First-principles data

amorphous InGaZnO4, 12 non-hydroxyl O atoms (those within 4 Å of the defect) at interstitial H (charge -1; as a hydroxyl; nearest metals Ga at 2.5 Å, Ga at 2.5 Å, Ga at 2.8 Å, Ga at 2.9 Å and In at 3.0 Å) | DFT (r2SCAN) (remark: not checked against measurements; a learned potential made the glass; metals trap two of the electrons, and in HSE06 such forms are almost never as stable as charge +1; includes a lasting rearrangement of the glass; without the cell's charged background, about 0.2 eV higher per unit of positive charge) | average initial-state O 1s BE shift vs. the same atoms in the defect-free cell: -0.20 eV